First-principles data

When the reaction [C2H3O2]* + Hf(MeCp)2Me2 → Me* + [C2H3O2]Hf(MeCp)2Me* (Hf(MeCp)2Me2 = dimethylbis(methylcyclopentadienyl)hafnium) at a full inhibitor layer of acetic acid (bound by AcOH + OH* → C2H3O2* + H2O; 6.7 per nm²), less one molecule per cell, on OH-terminated amorphous HfO₂ (6.7 OH nm⁻²) (1.19 nm² surface unit cell, gas-phase pressure of 10 Pa) is calculated with transition-state theory on ωB97M-V//r²SCAN+rVV10 (remark: not checked against measurements; one patch of a glass that a learned potential made; with estimated vibrations), the common logarithm of the forward reaction rate coefficient (per second, from the adsorbed state) at 250 °C is -3.2.
When the reaction O-[C4H12NSi]* + AlMe3 → O-AlMe2* + [C4H12NSi]Me (AlMe3 = trimethylaluminium) at a full inhibitor layer of bis(dimethylamino)dimethylsilane (bound by SiMe2(NMe2)2 + H* → SiC4H12N* + C2H7N; 2.1 per nm²) on OH-terminated amorphous SiO₂ (4.1 OH nm⁻²) (1.45 nm² surface unit cell, gas-phase pressure of 10 Pa) is calculated with transition-state theory on rev-vdW-DF2//r²SCAN+rVV10 (remark: not checked against measurements; one patch of a glass that a learned potential made; the slab has a lower form; with estimated vibrations), the common logarithm of the forward reaction rate coefficient (per second, from the adsorbed state) at 250 °C is -5.2.
When the reaction N-H* + Hf(MeCp)2Me2 → N-Hf(MeCp)Me2* + MeCpH (Hf(MeCp)2Me2 = dimethylbis(methylcyclopentadienyl)hafnium) on a-Si₃N₄ slab terminated by NH₂ (4.3 nm⁻²) and NH (4.3 nm⁻²) (2.33 nm² surface unit cell, gas-phase pressure of 10 Pa) is calculated with transition-state theory on optB88-vdW//r²SCAN+rVV10 (remark: r2SCAN+rVV10 missed its lab check on sticking probabilities; its edge-sharing tetrahedra may be unusually reactive; one patch of a glass that a learned potential made; the slab has a lower form; with estimated vibrations), the common logarithm of the forward reaction rate coefficient (per second, from the adsorbed state) at 250 °C is -5.7.
When the reaction HfCl4 → HfCl3* + Cl* at a full inhibitor layer of butylphosphonic acid (bound by BuPO3H2 → PC4H10O3* + ½ H2; 5.9 per nm²), less one molecule per cell, on pristine Mo(110) (1.54 nm² surface unit cell, gas-phase pressure of 10 Pa) is calculated with transition-state theory on optB88-vdW//r²SCAN+rVV10 (remark: not checked against measurements; a lower path may exist; an unconfirmed saddle; the reference layer relaxed to a lower form; the top may be a constrained point on the way into the layer; with estimated vibrations), the common logarithm of the forward reaction rate coefficient (per second, from the adsorbed state) at 250 °C is -6.3.
We ran transition-state theory on optB88-vdW//r²SCAN+rVV10 on the reaction [C5H7N2]* + Ru(tmm)(CO)3 → [C5H7N2]Ru(tmm)(CO)2* + CO (Ru(tmm)(CO)3 = tricarbonyl(trimethylenemethane)ruthenium) at a full inhibitor layer of 1,3-dimethylimidazol-2-ylidene (bound by IMe → C5H7N2* + ½ H2; 3.8 per nm²), less one molecule per cell, on pristine Ru(0001) (1.57 nm² surface unit cell, gas-phase pressure of 10 Pa) (remark: not checked against measurements; from a constrained structure, not a true saddle; the top may be a constrained point on the way into the layer; with estimated vibrations) and found that its common logarithm of the forward reaction rate coefficient (per second, from the adsorbed state) at 250 °C is -6.5.
We ran transition-state theory on ωB97M-V//r²SCAN+rVV10 on the reaction WF6 → WF5* + F* at a full inhibitor layer of acetic acid (bound by AcOH + OH* → C2H3O2* + H2O; 5.4 per nm²) on OH-terminated amorphous Al₂O₃ (7.2 OH nm⁻²) (1.11 nm² surface unit cell, gas-phase pressure of 10 Pa) (remark: not checked against measurements; from a constrained structure, not a true saddle; one patch of a glass that a learned potential made; the reference layer relaxed to a lower form; the slab has a lower form; with estimated vibrations) and found that its common logarithm of the forward reaction rate coefficient (per second, from the adsorbed state) at 400 °C is -2.0.
When the reaction [C6H6N]* + MoCl5 → Cl* + [C6H6N]MoCl4* at a full inhibitor layer of aniline (bound by aniline + OH* → C6H6N* + H2O; 2.3 per nm²) on monoclinic ZrO₂(-111), hydroxylated (4.5 bridging OH per nm²) (1.33 nm² surface unit cell, gas-phase pressure of 10 Pa) is calculated with transition-state theory on rev-vdW-DF2//r²SCAN+rVV10 (remark: not checked against measurements; from a constrained structure, not a true saddle; with estimated vibrations), the common logarithm of the forward reaction rate coefficient (per second, from the adsorbed state) at 400 °C is 8.8.
We ran transition-state theory on rev-vdW-DF2//r²SCAN+rVV10 on the reaction [C5H6N]* + Ru(tmm)(CO)3 → [C5H6N]Ru(tmm)(CO)2* + CO (Ru(tmm)(CO)3 = tricarbonyl(trimethylenemethane)ruthenium) at a full inhibitor layer of pyridine (bound by pyridine + H* → C5H6N*; 1.4 per nm²) on OH-terminated amorphous TiO₂ (4.1 OH nm⁻²) (1.46 nm² surface unit cell, gas-phase pressure of 10 Pa) (remark: not checked against measurements; from a constrained structure, not a true saddle; one patch of a glass that a learned potential made; the reference layer relaxed to a lower form; with estimated vibrations) and found that its common logarithm of the forward reaction rate coefficient (per second, from the adsorbed state) at 250 °C is -10.4.
When the reaction [C4H9S]* + CoCp2 → C5H5* + [C4H9S]Co(C5H5) (CoCp2 = bis(cyclopentadienyl)cobalt) at a full inhibitor layer of butanethiol (bound by BuSH → C4H9S* + ½ H2; 6.1 per nm²) on bare Cu(111) (1.48 nm² cell, gas at 10 Pa) is calculated with transition-state theory on optB88-vdW//r²SCAN+rVV10 (remark: not checked against measurements; an inhibitor lifts off the surface, over an unknown barrier; from a constrained structure, not a true saddle; with estimated vibrations), the common logarithm of the forward reaction rate coefficient (per second, from the adsorbed state) at 250 °C is -25.2.
We ran transition-state theory on optB88-vdW//r²SCAN+rVV10 on the reaction CF3C2H4SH → C3H4F3S* + H* (by S-H scission, with the H going to the surface's N) on clean TiN(100) (1.16 nm² surface unit cell, gas-phase pressure of 10 Pa) (remark: r2SCAN+rVV10 missed its lab check on sticking probabilities; with estimated vibrations) and found that its common logarithm of the forward reaction rate coefficient (per second, from the adsorbed state) at 250 °C is 12.0.
When the reaction [C4H11O3Si]* + Mo(CO)6 → [C4H11O3Si]Mo(CO)5* + CO at a full inhibitor layer of butyltrihydroxysilane (bound by Si(nBu)(OH)3 → SiC4H11O3* + ½ H2; 5.4 per nm²), less one molecule per cell, on pristine W(110) (1.48 nm² surface unit cell, gas-phase pressure of 10 Pa) is calculated with transition-state theory on rev-vdW-DF2//r²SCAN+rVV10 (remark: not checked against measurements; from a constrained structure, not a true saddle; the reference layer relaxed to a lower form; the top may be a constrained point on the way into the layer; with estimated vibrations), the common logarithm of the forward reaction rate coefficient (per second, from the adsorbed state) at 250 °C is -17.6.